## hexagonal La2O3 in P-3m1, F on O's site next to Zr on La's site, charge -1, spin 1/2, on the O site with 6 La at a mean 2.73 Å, about C1 symmetry, nucleus: La with 7 O at 2.40 to 3.01 Å, 3.74 Å from the atom with the most spin
PBEsol on HSE06 geometries results
remark: the cell is far too small for this state; the isotropic part lacks core polarization
isotropic ¹³⁹La hyperfine coupling a: 18.2 MHz
axial ¹³⁹La hyperfine coupling b (A∥ = a + 2b): 8.31 MHz